DFT results

BiK3O4 in P-1
functional: r2SCAN
theoretical density: 4.28 g cm⁻³
decomposition energy (negative if stable): -43 meV per atom
atomization energy per atom: 3.46 eV atom⁻¹